r2SCAN predicts that an O atom (bonded to 1 In and 2 Zn at 1.89 to 2.09 Å) in amorphous 5:1:6 indium-gallium-zinc oxide (quenched structure 3, no defects) (remark: such values missed their lab check; a learned potential made the glass) has a C_Q (e²qQ/h) of ¹⁷O of 4.80 MHz and an asymmetry parameter η of the electric field gradient tensor of 0.45. r2SCAN gives an O atom (bonded to 3 Ga; 3.12 Å from the defect) at an O vacancy (charge 0; the missing O was bonded to 2 Ga; nearest metals Ga at 1.3 Å, Ga at 1.6 Å, Ga at 3.0 Å, Ga at 3.5 Å and Ga at 3.7 Å) in amorphous-phase Ga2O3 (remark: such values missed their lab check; a learned potential made the glass; includes a lasting rearrangement of the glass) a C_Q (e²qQ/h) of ¹⁷O of 5.35 MHz and an asymmetry parameter η of the electric field gradient tensor of 0.39. HSE06 on r2SCAN geometries gives an O atom (bonded to 1 Ga and 3 Zn; 3.16 Å from the defect) at interstitial H (charge -1; as a hydroxyl; nearest metals Zn at 2.5 Å, Zn at 2.6 Å, In at 2.6 Å, In at 2.8 Å and Ga at 2.9 Å) in amorphous-phase InGaZnO4 (remark: such values missed their lab check; a learned potential made the glass; metals trap two of the electrons, and in HSE06 such forms are almost never as stable as charge +1; includes a lasting rearrangement of the glass) a C_Q (e²qQ/h) of ¹⁷O of -2.34 MHz. r2SCAN gives an O atom (bonded to 3 In; 2.63 Å from the defect) at an O vacancy holding one H (charge +1; as H on metal; the missing O was bonded to 4 In; nearest metals In at 2.2 Å, In at 2.2 Å, In at 2.5 Å, In at 3.1 Å and Zn at 3.4 Å) in amorphous 10:1:1 indium-gallium-zinc oxide (remark: such values missed their lab check; a learned potential made the glass) a C_Q (e²qQ/h) of ¹⁷O of 4.41 MHz and an asymmetry parameter η of the electric field gradient tensor of 0.30.